Compound; Space group; Theory; Result
Zn2B2O5; P-1; r²SCAN; "electronic contribution to the dielectric constant 3.23; ionic contribution to the dielectric constant 8.06; optical index n 1.80; birefringence 0.094; sub-gap reflectivity R 0.081; electronic polarisability 8.83 Å³ per formula unit"
Ga-jadeite (GaNaSi2O6); -; HSE; "electronic contribution to the dielectric constant 2.83; optical index n 1.68; birefringence 0.010; sub-gap reflectivity R 0.065; electronic polarisability 9.44 Å³ per formula unit"